First-principles data

Crystal	System	Method	Density of states within about 0.2 eV of the Fermi level [states/eV per atom]
simple cubic barium bismuthate	pressurized to 2 GPa	DFT (LDA)	0.153